intermetallic Pd$_9$AgBi$_2$ (P4/mmm), neutral Pd antisite on the Bi site, 24-atom supercell, elemental reference states / GGA-PBEsol / formation energy E$_f$: 1.31 eV
calcium platinum phosphide (CaPt$_3$P) (I4mm), neutral P self-interstitial, 25-atom supercell, elemental reference states / r²SCAN (remark: doubtful: the cell, or its vacuum, may be too small for this result) / formation energy E$_f$: 2.03 eV
lithium chromium chloride (Li$_5$CrCl$_8$) (Cmmm), neutral missing Li atom (site 2 of 2), 28-atom supercell, elemental reference states / PET-OMat-S (machine-learned potential) / formation energy E$_f$: 4.01 eV
ordered HgSe$_{0.5}$Te$_{0.5}$ (R3m), neutral Te antisite on the Se site (site 2 of 2), 32-atom supercell, elemental reference states / PET-OMat-S (machine-learned potential) / formation energy E$_f$: 0.04 eV
indium bismuth selenide (InBi$_4$Se$_7$) (P$\bar{3}$m1), neutral missing Se atom (site 3 of 4), 36-atom supercell, elemental reference states / rVV10 / formation energy E$_f$: 1.69 eV
ordered Ga$_{0.125}$Al$_{0.875}$N (Fmm2), neutral Ga antisite on the Al site (site 3 of 4), 64-atom supercell, elemental reference states / GGA-PBEsol (remark: doubtful: the cell isn't fully relaxed) / formation energy E$_f$: 2.23 eV
intermetallic ScCoCuIn (F$\bar{4}$3m), neutral missing Cu atom, 32-atom supercell, elemental reference states / GGA-PBEsol / formation energy E$_f$: 0.24 eV
intermetallic Hf$_2$Ga$_2$Al (P4/mbm), neutral missing Al atom, 40-atom supercell, elemental reference states / r²SCAN / formation energy E$_f$: 1.93 eV
francium sodium iron chloride (Fr$_2$NaFeCl$_6$) (Fm$\bar{3}$m), neutral Fe self-interstitial, 30-atom supercell, elemental reference states / GGA-PBEsol (remark: doubtful: the cell isn't fully relaxed) / formation energy E$_f$: 1.45 eV
Cs2TaOCl5 (I4mm), neutral Cs interstitial, 36-atom cell, from the pure elements / r²SCAN / formation energy E$_f$: -0.98 eV
intermetallic TiRuAl$_5$ (P4/mmm), neutral missing Ti atom, 28-atom supercell, elemental reference states / PET-OMAD-S (machine-learned potential) / formation energy E$_f$: 1.83 eV
intermetallic HfPd$_5$Zn (P4/mmm), neutral missing Pd atom (12-fold site), 28-atom supercell, elemental reference states / HSE06 (remark: doubtful: it includes the strain energy of another functional's geometry) / formation energy E$_f$: 1.91 eV
lithium technetium fluoride (LiTcF$_6$) (Fm$\bar{3}$m), neutral missing Tc atom, 32-atom supercell, elemental reference states / GGA-PBEsol / formation energy E$_f$: 15.95 eV
cesium rhodium selenide (CsRhSe$_2$) (P$\bar{3}$m1), neutral Rh self-interstitial, 36-atom supercell, elemental reference states / PET-OMat-S (machine-learned potential) / formation energy E$_f$: 2.18 eV
lanthanum rhodium aluminum germanide (La$_2$Rh$_4$AlGe$_3$) (P$\bar{4}$m2), neutral Rh antisite on the Ge site (5-fold site), 30-atom supercell, elemental reference states / PET-OMAD-S (machine-learned potential) / formation energy E$_f$: 1.88 eV
Mo3ReS5Se3 (Cm, #8), neutral S vacancy (V_S) (site 5 of 5), 24 atoms per supercell, pure elements as reference / rVV10 / formation energy E$_f$: 3.07 eV